First-principles data

| Formula | Symmetry | Case | Theory | Remark | Result |
|---|---|---|---|---|---|
| tetragonal Ni1 Ti2 Zn5 | #139 | (100) surface plane, film thickness 7.7 Å | DFT-r2SCAN | doubtful | net magnetic moment μ 0.3 Bohr magnetons per atom |
| Mg2LaPt | Cmcm | (010) surface, 10.3 Å film | DFT-r2SCAN | - | density of states within about 0.2 eV of the Fermi energy 0.616 states/eV per atom |
| trigonal Ag2 Al1 Y3 | #164 | (10-10) surface plane, film thickness 13.1 Å | DFT-HSE06 | - | work function Φ 2.9 eV |
| monoclinic C3 N4 Nb6 Ta1 | #8 | neutral interstitial B atom, 42-site supercell, all Δμ = 0 relative to the elemental phases | DFT-r2SCAN | - | E<sub>form</sub> -1.9 eV |